Computed values

Q: What does r²SCAN+rVV10 give for the reaction AsH3(g) → AsH2* + H* (dissociative adsorption) at the two atoms of one dimer (bare Ge and bare Ge) on clean Si0.5Ge0.5(001)-2×1, strained to the lattice of Si (−2.0%) (2.36 nm² cell) (remark: one random arrangement of the alloy)?
A: The As-Ge bond length of the newly formed bond in the product is 2.44 angstrom and the H-Ge bond length of the newly formed bond in the product is 1.54 angstrom.

Q: What does r²SCAN+rVV10 give for the reaction AsH3(g) → AsH2* + H* (dissociative adsorption) at two bonded surface atoms (bare Ge and bare Ge) on Ge(110) surface with its remaining dangling bonds terminated by H (slab model with a 1.36 nm² lateral cell)?
A: The As-Ge bond length of the newly formed bond in the product is 2.45 angstrom and the H-Ge bond length of the newly formed bond in the product is 1.54 angstrom.